First-principles data

r2SCAN+rVV10 run on Ga2La5Te2 [Cmce] finished: μ_0M = 0.12 T, spin polarization ratio at the Fermi level = 43 %
DFT-r2SCAN run on Sc6MnRu5 [Immm] finished: maximum local spin magnetic moment μ_spin within a sphere = 3.89 Bohr magnetons
r2SCAN+rVV10 run on TiAg3Te4 [P-43m] finished: density = 5.72 g/cm^3
DFT-r2SCAN run on PdSc3O [I4/mcm] finished: calculated electronic band gap = 0.00 eV